DFT results

With GGA-PBEsol, we obtain for an isolated sheet of ordered MoS0.5Se1.5 (+2% in-plane uniaxial strain perpendicular to the shortest lattice vector) a transverse strain in the plane of -0.406 %.
With GGA-PBE, we obtain for an isolated sheet of IInTe (uniaxial ε = +0.75% along the shortest lattice translation) a transverse strain in the plane of -0.201 %.
With GGA-PBE, we obtain for an isolated sheet of Pt3S2Se6Sn (uniaxial ε = -1.6% along the shortest lattice translation) a transverse strain in the plane of 0.383 %.
With GGA-PBEsol, we obtain for an isolated sheet of BiSbSeTe2 (uniaxial ε = +3% along the shortest lattice translation) a transverse strain in the plane of -0.731 %.
With GGA-PBE, we obtain for a sheet of GeBiSbTe4 (+4% uniaxial strain in its plane, at right angles to a shortest lattice vector) a transverse strain in the plane of -0.714 %.
With GGA-PBEsol, we obtain for an isolated sheet of ordered Sn0.5Ge0.5Se (+0.8% in-plane uniaxial strain perpendicular to the shortest lattice vector) a transverse strain in the plane of -0.408 %.
With GGA-PBE, we obtain for an isolated sheet of BiIn2SbTe6 (uniaxial ε = -2% along the shortest lattice translation) a transverse strain in the plane of 0.675 %.
Calculations on a sheet of Zr2SnPtSe8 (-0.8% uniaxial strain along a shortest lattice vector) with LDA yield a transverse strain in the plane of 0.216 %.
With r²SCAN, we obtain for a sheet of WSSe (+1% uniaxial strain along a shortest lattice vector) a transverse strain in the plane of -0.224 %.
Calculations on an isolated sheet of Bi3SbSe6 (-1% in-plane uniaxial strain perpendicular to the shortest lattice vector) with GGA-PBEsol yield a transverse strain in the plane of 0.269 %.
Calculations on an isolated sheet of HfO3TeZr (uniaxial ε = -1% along the shortest lattice translation) with GGA-PBEsol yield a transverse strain in the plane of 0.114 %.
Calculations on an isolated sheet of Se4SnZr (uniaxial ε = -1% along the shortest lattice translation) with GGA-PBEsol yield a transverse strain in the plane of 0.416 %.
Calculations on an isolated sheet of NbS4W (+2% in-plane uniaxial strain perpendicular to the shortest lattice vector) with GGA-PBEsol yield a transverse strain in the plane of -0.499 %.
Calculations on an isolated sheet of MoSe4Ta (-2% in-plane uniaxial strain perpendicular to the shortest lattice vector) with r²SCAN yield a transverse strain in the plane of 0.518 %.
With r²SCAN, we obtain for a sheet of W2MoS3Se3 (+3.6% uniaxial strain in its plane, at right angles to a shortest lattice vector) a transverse strain in the plane of -0.731 %.
Calculations on a sheet of FeTaSe4 (+3.6% uniaxial strain along a shortest lattice vector) with GGA-PBE yield a transverse strain in the plane of -0.912 %.